DFT results

Calculations on a W dopant on a Nb site (site 1 of 2) in HfZrNb2N4 (hafnium zirconium niobium nitride) (space group P3m1, no. 156) (1 in 8) with r2SCAN yield a lattice parameter a of 3.049 angstrom, a unit-cell parameter c of 11.09 angstrom, an average bond length at the dopant site (6 nearest neighbors) of 2.183 angstrom and a relative change in mean atomic volume of -0.482 %.

With PBEsol, we obtain for the (110) face of PtPd4Cu4 intermetallic (space group I4/mmm, no. 139) (11.4 Å film) a surface formation energy of 1.82 J/m².

With rev-vdW-DF2, we obtain for PdNb2S3Se3 (space group Cm, no. 8) a density of states within about 0.2 eV of the Fermi energy of 0.189 states/eV per atom.

With HSE12s, we obtain for the (100) face of RhPt3 intermetallic (space group I4/mmm, no. 139) (3.9 Å film) a calculated band-gap energy of 0.00 eV.

With HSE06, we obtain for a Zn dopant on a Cu site in CuCNS (space group P63mc, no. 186) (1 in 8) (remark: doubtful: it includes the strain energy of another functional's geometry) a ΔE_sub of 1.95 eV.

With HSE06, we obtain for the (110) face of Fe2PtPd intermetallic (space group P4/mmm, no. 123) (9.5 Å film) (remark: doubtful: it includes the strain energy of another functional's geometry) a surface formation energy of 1.82 J/m².

Calculations on Rb4KF5 (rubidium potassium fluoride) (space group I4/m, no. 87) with PBEsol yield an average volume per atom of 21.4 Å3/atom.

With r2SCAN, we obtain for a neutral Sb vacancy (site 6 of 6) in Ga5AlSb6 (space group Pm) (24-atom cell) an average nearest-neighbor outward relaxation at the defect site of -0.117 angstrom and a largest displacement magnitude among host-lattice atoms of 0.603 angstrom.

Calculations on the (110) face of MgW4Ir5 intermetallic (space group P4/mmm, no. 123) (3.9 Å film) with rev-vdW-DF2 (remark: doubtful: it includes the strain energy of another functional's geometry) yield a surface formation energy of 3.27 J/m².

With r2SCAN+rVV10+SOC, we obtain for a neutral Ca vacancy defect in Ca2MgGa3Al4 intermetallic (space group P-4m2, no. 115) (30-atom cell, from the pure elements) (remark: doubtful: it includes the strain energy of another functional's geometry) an energy of formation of 2.65 eV.

With MS-B86bl, we obtain for the (11-20) surface of YIr2O6 (space group P-31m) (7.8 Å film) (remark: not the ground state) an E_vac − EF of 5.15 eV.

Calculations on a Pt dopant on a Cu site in Ti3Cu2Al intermetallic (space group P4/mmm, no. 123) (1 in 8) with HSE06 yield a ΔE_sub of -2.10 eV.

With PBEsol, we obtain for Fe2NiW intermetallic (space group P4/mmm, no. 123) a density of states within about 0.4 eV of the Fermi energy of 0.857 states/eV per atom, a spin polarization P close to the Fermi level of -24.69 %, a largest atomic spin magnetic moment of 0.993 Bohr magnetons, a MAE (positive for easy axis) of 0.089 meV/atom, a magnetocrystalline anisotropy energy density (positive for an easy axis) of 1.242 MJ/m³ and an orbital moment of the most magnetic element of 0.035 Bohr magnetons.

With r2SCAN+SOC, we obtain for the (010) surface of SrZn2F6 (space group C2/m) (8.0 Å film) an E_vac − E_VBM of 7.65 eV.

With PBEsol+DMFT, we obtain for a Pt dopant on a Ni site in Ru3NiAl4 intermetallic (space group I4/mmm, no. 139) (1 in 4) a largest lasting magnetic moment of any d shell in the paramagnetic regime of 0.094 Bohr magnetons and a maximum instantaneous local moment of a d shell of 1.365 Bohr magnetons.

With HSE06, we obtain for the (010) face of TiCo intermetallic (space group Pnma, no. 62) (10.2 Å film) a density of states within about 0.2 eV of the Fermi energy of 0.428 states/eV per atom.

Calculations on Pd7In intermetallic (space group Fm-3m, no. 225) with r2SCAN+SOC yield a density of states within about 0.4 eV of the Fermi energy of 1.130 states/eV per atom.

Calculations on neutral He in an interstitial position in HgTl2SnI4 (mercury thallium tin iodide) (space group C2/m, no. 12) (24-atom cell, from the pure elements) with HSE06 (remark: doubtful: it includes the strain energy of another functional's geometry) yield an energy of formation of 0.41 eV.

With HSE06, we obtain for PdCuAl2 intermetallic (space group Fm-3m, no. 225) a density of states within about 0.4 eV of the Fermi energy of 0.166 states/eV per atom.

Calculations on a neutral Zn vacancy defect (site 8 of 8) in Zn8SSe7 (space group P3m1, no. 156) (48-atom cell, from the pure elements) with HSE06 (remark: doubtful: it includes the strain energy of another functional's geometry) yield an energy of formation of 4.96 eV.

Calculations on NaLiPbGeCl6 (space group R3, no. 146) with r2SCAN yield a formation enthalpy of -1.49 eV per atom.

With LDA, we obtain for the (110) face of ScZrAl intermetallic (space group I4mm, no. 107) (11.1 Å film) a density of states within about 0.2 eV of the Fermi energy of 1.107 states/eV per atom.

With r2SCAN, we obtain for Sr4BiSbBr2 (space group P21/m, no. 11) an average volume per atom of 37.5 Å3/atom.

With HSE06+D3(BJ), we obtain for an As dopant on a S site (site 3 of 4) in NbS2 (niobium sulfide) (space group P-6m2, no. 187) (1 in 24) (remark: doubtful: the cells may differ in a second way, such as a distortion that only some of them made, so their differences needn't come from the stated change) a density of states within about 0.4 eV of the Fermi energy of 0.552 states/eV per atom.